## O-deficient, Sc-doped monoclinic Hf₀.₅Zr₀.₅O₂ (P21/c), 6.25% of cation sites holding Sc and 1.56% of O sites empty for charge neutrality, clamped to the polar phase's (001) plane at 0% biaxial strain, in its own lowest orientation, one quasi-random Hf15Zr15Sc2O63 cell
r2SCAN+rVV10 results
mean BEC of Sc: 3.89 e
mean BEC of Hf: 5.14 e
mean BEC of Zr: 5.23 e
mean BEC of O: -2.59 e

## monoclinic (P21/c) HfO2 with Sc on 6.25% of the cation sites and compensating vacancies on 1.56% of the O sites, clamped to the polar phase's (001) plane at -3% biaxial strain, in its own lowest orientation, one quasi-random Hf30Sc2O63 cell
r2SCAN+rVV10 results
mean BEC of Sc: 3.90 e
mean BEC of Hf: 5.13 e
mean BEC of O: -2.56 e

## Sc-doped, O-deficient tetragonal ZrO₂ (P42/nmc) with Sc on 6.25% of cation sites and compensating vacancies on 1.56% of O sites, clamped to the polar phase's (111) plane at -2% biaxial strain, in its own lowest orientation, one quasi-random Zr30Sc2O63 cell
r2SCAN+rVV10 results
mean BEC of Sc: 3.99 e
mean BEC of Zr: 5.40 e
mean BEC of O: -2.70 e